Pb3MgSe4 (R-3m) | DFT-PBEsol | cell volume per atom 26 A^3/atom
manganese phosphide Mn3P (Cmcm), [010] axis strained uniaxially by -2.4% | PBEsol+DMFT | largest persistent d-electron local moment in the paramagnet 1.714 μB | maximum short-time (τ = 0) d-shell moment 2.532 μB | quasi-particle mass in units of the bare band mass 3.438
Ir-Ga-Al compound IrGa4Al (I4/mcm) | hybrid DFT (HSE06) | K0 110 GPa
GaBN2 (P-4m2) | MACE-MPA-0 (machine-learned potential) | arithmetic mean of the Voigt and Reuss shear moduli 141.3 GPa | E_VRH 352.8 GPa | single-crystal elastic constant C11 491.4 GPa | single-crystal elastic constant C12 19.72 GPa | single-crystal elastic constant C13 173.0 GPa | single-crystal elastic constant C33 393.3 GPa
indium fluoride InF3 (R-3c), biaxially strained by -1% in the (0001) plane | DFT (r2SCAN) (remark: doubtful: the pseudopotential, basis or grid may have caused an error) | lattice parameter a 5.194 Å | c lattice constant 14.81 Å | ρ 4.949 g/cm3 [experiment: unstrained InF3 (VF3 type, R-3c): a = 5.419, c = 14.43 Å; unstrained InF3 (hexagonal, R-3c): density = 4.39 g/cm³ (298 K)]
Zr5Au3 (P4/mmm) | DFT-PBEsol | single-crystal elastic constant C33 156.6 GPa | single-crystal elastic constant C44 64.65 GPa | Hill-averaged Poisson ratio 0.368 | isotropic aggregate VP 4.171 km s⁻¹ | transverse sound velocity vt of the polycrystalline aggregate 1.905 km s⁻¹ | θD from the mean sound velocity 234.9 K
nickel indium tin antimonide Ni4InSn2Sb (I4/mmm) | DFT-PBEsol | DOS within ~0.2 eV of EF 0.621 states/eV per atom
hafnium platinum telluride Hf3PtTe8 (P-3m1) | DFT (LDA) | DOS within ~0.4 eV of EF 0.302 states/eV per atom
tungsten selenide WSe2 (P-6m2), biaxially strained by +3% in the (0001) plane | HSE06+D3 | calculated bandgap 1.3 eV [experiment: unstrained WSe2 (layer-type, P63/mmc): band gap = 1.2 eV]
MoTlOF2 (P4/mmm) | LAK | calculated bandgap 0.0 eV
Ca2Pt2Al (Immm), -0.75% uniaxial strain along [001] | DFT-PBEsol | cell volume per atom 21 A^3/atom
TlAu2Sb (P4/mmm) | optB88-vdW | cell volume per atom 25 A^3/atom
Ru-Ni-Al compound Ru2NiAl2 (I4mm), [001] axis strained uniaxially by +2.4% | DFT (r2SCAN) | lattice parameter a 2.930 Å | c lattice constant 14.99 Å | ρ 8.124 g/cm3 | average distance from each atom to its closest neighbor 2.539 Å | shortest Ni–X distance (X in the first shell) 2.496 Å | distance from Ni to its farthest first-shell neighbor 3.105 Å
hafnium ruthenium platinum silicide Hf2RuPt3Si4 (P-4m2), at a pressure of 15 GPa | hybrid DFT (HSE06) | calculated bandgap 0.0 eV
Mn-Ir-Al compound MnIr2Al3 (P4/mmm) | MACE-MPA-0 (machine-learned potential) | arithmetic mean of the Voigt and Reuss shear moduli 103.7 GPa | E_VRH 256.7 GPa | single-crystal elastic constant C11 278.1 GPa | single-crystal elastic constant C12 115.7 GPa | single-crystal elastic constant C13 113.2 GPa | single-crystal elastic constant C33 233.9 GPa
silver tin arsenide AgSnAs (C2), in the unit cell of AuSnAs | DFT (r2SCAN) | calculated bandgap 0.0 eV
lithium tin fluoride Li2SnF6 (R3), in the unit cell of Li2PbF6 | PBEsol+D3 | electron effective mass m* 0.87 mₑ
Nb-Au compound Nb3Au2 (I4/mmm), [001] axis strained uniaxially by -3% | WC | DOS within ~0.2 eV of EF 0.655 states/eV per atom
K2HgTiSe4 (I-42m) | HSE12 | calculated direct gap Eg,dir 3.155 eV | reciprocal of the direction-averaged inverse hole effective mass 1.150 mₑ
GaAl5P4As2 (Cm), biaxially strained by +1% in the (001) plane | r2SCAN+rVV10 | reciprocal of the direction-averaged inverse hole effective mass 0.367 mₑ
strontium lead hydride Sr3PbH2 (Cmcm) | ωB97X | calculated direct gap Eg,dir 3.861 eV
Mn-Fe-Pd-Co compound MnFe2PdCo2 (P4mm) | DFT-PBEsol | magnetization M 2.1 Bohr magnetons per atom
Ag-Ga compound Ag7Ga (Pmmm) | PET-OMAD-S (machine-learned potential) | E_form 0.0 eV per atom
C16H8Te3 (P212121) | HSE06+D3(BJ) (remark: doubtful) | reciprocal of the direction-averaged inverse hole effective mass 2.361 mₑ